Calculated properties

Mo4Cr3 in I4/mmm, W(Cr) (8-fold site), 1 out of 15; rMS-RPBEl; D(E) averaged from about 0.4 eV below to about 0.4 eV above E_F: 0.743 states/eV per atom
Hf3BSe3 in P21/m; TM; D(E) averaged from about 0.4 eV below to about 0.4 eV above E_F: 0.243 states/eV per atom
Zr10FeSb5 in C2, Ti(Zr) (6-fold site), 1 out of 20; HSE12s; D(E) averaged from about 0.4 eV below to about 0.4 eV above E_F: 0.540 states/eV per atom; maximum atom-resolved spin moment: 3.454 μB
Co2NiPd2Pt5Cu6 in P1; PBEsol; D(E) averaged from about 0.4 eV below to about 0.4 eV above E_F: 0.960 states/eV per atom; electron spin polarization in an energy window around E_F: -30.18 %; maximum atom-resolved spin moment: 1.777 μB; mixing enthalpy with respect to P1 Co2Ni3Pt5Cu6 and P1 Co2Pd3Pt5Cu6: 9.789 meV atom⁻¹
La2RhCo3As4 in C222, Si(As) (site 1 of 3), 1 out of 12; r2SCAN; D(E) averaged from about 0.4 eV below to about 0.4 eV above E_F: 0.569 states/eV per atom; electron spin polarization in an energy window around E_F: -1.09 %; net magnetic moment of the simulation cell (spin only): 3.791 μB; maximum atom-resolved spin moment: 1.394 μB
WMo2Pt in Amm2; r2SCAN; D(E) averaged from about 0.4 eV below to about 0.4 eV above E_F: 0.784 states/eV per atom
TiTa2VSi8 in C2; LDA; D(E) averaged from about 0.4 eV below to about 0.4 eV above E_F: 0.474 states/eV per atom
Mg2Au4Sn in C2/m; r2SCAN+SOC; D(E) averaged from about 0.4 eV below to about 0.4 eV above E_F: 0.292 states/eV per atom
Pd2AgSn in P4/mmm, Zn(Pd), 1 out of 16; PBEsol; D(E) averaged from about 0.4 eV below to about 0.4 eV above E_F: 0.457 states/eV per atom
Y2Pt2Bi in P4/mbm; r2SCAN (remark: doubtful); D(E) averaged from about 0.4 eV below to about 0.4 eV above E_F: 0.392 states/eV per atom
FeCo3Ga4 in P4/mmm, Sn(Ga) (next to 4 Co and 4 Fe), 1 out of 16; PBEsol; D(E) averaged from about 0.4 eV below to about 0.4 eV above E_F: 0.675 states/eV per atom; net magnetic moment of the simulation cell (spin only): 0.000 μB; maximum atom-resolved spin moment: 0.000 μB
Cu3Au-type Ni3In, Mn(Ni), 4.17% Mn doping; HISS (remark: doubtful: the run may have ended in a false, metastable or unconverged electronic or spin state); D(E) averaged from about 0.4 eV below to about 0.4 eV above E_F: 0.302 states/eV per atom; electron spin polarization in an energy window around E_F: -18.25 %; net magnetic moment of the simulation cell (spin only): 11.53 μB
Ir3Rh3Pt2Al8 in Fmm2; AM05; D(E) averaged from about 0.4 eV below to about 0.4 eV above E_F: 0.277 states/eV per atom
Pd5Al6 in C2/m, Pd(Al)^0 (13-fold site), supercell of 33 atoms; MS0; D(E) averaged from about 0.4 eV below to about 0.4 eV above E_F: 0.340 states/eV per atom
Y6RuRh5 in Cmmm, Y(Rh)^0 (site 1 of 3), supercell of 36 atoms; SG4; D(E) averaged from about 0.4 eV below to about 0.4 eV above E_F: 0.481 states/eV per atom
ZrTi3Te12 in Cm; HSE06+D3(BJ); D(E) averaged from about 0.4 eV below to about 0.4 eV above E_F: 0.239 states/eV per atom
Cu3Au-type TiIr3; optPBE-vdW; D(E) averaged from about 0.4 eV below to about 0.4 eV above E_F: 0.780 states/eV per atom
Au5Sn in R32, Na substituting for Sn, 1 in 4; PBEsol (remark: doubtful); D(E) averaged from about 0.4 eV below to about 0.4 eV above E_F: 0.324 states/eV per atom
Ca5SbP2 in Fmmm, Te(P), 1 out of 8; LDA; D(E) averaged from about 0.4 eV below to about 0.4 eV above E_F: 0.303 states/eV per atom
TaMnB4 in P6/mmm; TM; D(E) averaged from about 0.4 eV below to about 0.4 eV above E_F: 0.296 states/eV per atom; maximum atom-resolved spin moment: 2.424 μB
Zr3Pd4P4 in Immm; HSE06; D(E) averaged from about 0.4 eV below to about 0.4 eV above E_F: 0.267 states/eV per atom
Pt8PdCu2 in C2/m; v2-sregTM; D(E) averaged from about 0.4 eV below to about 0.4 eV above E_F: 1.151 states/eV per atom
LaRuGe3 in I4mm, V(Ge)^0 (6-fold site), supercell of 25 atoms; PBEsol; D(E) averaged from about 0.4 eV below to about 0.4 eV above E_F: 0.480 states/eV per atom
InCu3O2 in Ibam, V(Cu)^0 (site 1 of 2), supercell of 36 atoms; LDA; D(E) averaged from about 0.4 eV below to about 0.4 eV above E_F: 0.216 states/eV per atom